r2SCAN+rVV10 run on initially bare Rh(100), after adsorbing 10.5 F per nm², 1.15 nm² cell (remark: from a provisional projection; its electronic state is in doubt) finished: pre-modification mean ICOHP of the Rh-Rh back bonds that survive, at surface Rh that becomes bonded to 1 added F = -1.33 eV, back-bond strength as mean ICOHP after modification, intact Rh–Rh bonds of surface Rh bonded to 1 added F = -1.27 eV